Calculated properties

With PBEsol, we obtain for Sn15Pt16MnMg32 (#42) a volume per atom of 19 Å^3/atom.
With r2SCAN, we obtain for Co4Mn (#87) a lowest antisite pair formation energy of -0.02 eV.
Calculations on HoKSe2 (#166) with r²SCAN+rVV10 yield a formation energy from the elements of -2.1 eV atom⁻¹.
Calculations on a (001)-oriented surface of AlSmCaO4 (#107) with r2SCAN (remark: may be polar) yield a surface energy σ of 1.4 J/m2.
Calculations on Mg6GeO8 (#225) with r²SCAN+rVV10 yield a magnetic moment of 0.0 μB/atom.
Calculations on Ba4Sb4S11 (#58) with PBE0 yield a bandgap calculated with the PBE0 hybrid functional of 2.74 eV.
Calculations on BeZnTe2 (#115) with HSE06 with spin-orbit coupling yield a HSE06 band gap including spin-orbit coupling of 2.15 eV, a HSE06 valence-band split-off energy of 0.987 eV, a HSE06 spin-splitting energy ΔE at the VBM of 0.000 meV, a HSE06 linear spin-splitting constant α_VBM of 0.03 eV Å, a Rashba character of the spin texture around the valence band maximum in HSE06 of 0.00 % and a CBM spin splitting (HSE06) of 0.000 meV.
Calculations on Ni4ScSi (#65) with r2SCAN yield a density of 6.82 g/cm^3, a formation energy ΔE_cp relative to the most competing phases of 5 meV per atom, a cohesive energy of 5.13 eV atom⁻¹ and a total DOS at the Fermi energy of 0.62 per eV per atom.
Calculations on Ra3Al5 (P63/mmc) with r2SCAN yield a volume per atom of 32 Å^3/atom.
With r2SCAN, we obtain for Zn2PtBa3 (#62) a modulus of rigidity (G) of 6 GPa and a modulus of elasticity of 17 GPa.
With r2SCAN, we obtain for a (110)-oriented surface of CsCl-type InY (remark: on (110), next to Y) a r2SCAN activation energy for H2 dissociation from the gas phase of 0.048 eV.
Calculations on a (10-1)-oriented surface of NiZr2As (#11) (spin-paired calculation) with r2SCAN yield a surface energy σ of 1.6 J/m2.
Calculations on a (102)-oriented surface of ZnCuAgSiTe4 (#82) with r2SCAN yield a surface energy σ of 0.3 J/m2.
Calculations on pyrochlore Ir2Y2O7 with r²SCAN+rVV10 yield a modulus of rigidity (G) of 94 GPa and a modulus of elasticity of 247 GPa.
Calculations on a (201)-oriented surface of Y4GeTe3 (#65) with r²SCAN+rVV10 yield an electron work function of 3.1 eV.
Calculations on CsLaCdTe3 (Cmcm) with an optimally tuned hybrid with spin-orbit coupling yield a computed electronic band gap of 2.7 eV.
With r2SCAN, we obtain for interstitial Cu in MgCd3Te4 (P-43m) a volume occupied by a single inserted Cu atom of 20.2 Å³ and a change in total magnetic moment of the cell on adding one Cu atom of 0.00 μB.
Calculations on a (112)-oriented surface of ZrSc3O (#123) with r2SCAN yield a surface energy σ of 1.3 J/m2.
With r2SCAN, we obtain for CaLiN (#62) a bulk modulus K of 75 GPa.
Calculations on TlO2H (#62) with r2SCAN yield a formation energy from the elements of -0.9 eV atom⁻¹.
With HSE06, we obtain for ordered Ni2Zr0.125Ti0.875O4 (#215) (remark: the magnetic order is undecided) a largest atomic magnetic moment of 1.71 μB, a magnetisation μ_0M of 0.64 T and a ferromagnetic stabilization energy relative to the lowest competing magnetic order of 1 meV per magnetic atom.
Calculations on Sc6Ba5O14 (#36) with r2SCAN yield a computed electronic band gap of 4.2 eV.
Calculations on Pt3Hf2 (#139) with r²SCAN+rVV10 yield a volume per atom of 17 Å^3/atom.
With r2SCAN, we obtain for In3PTe3 (#8) a bulk modulus K of 33 GPa.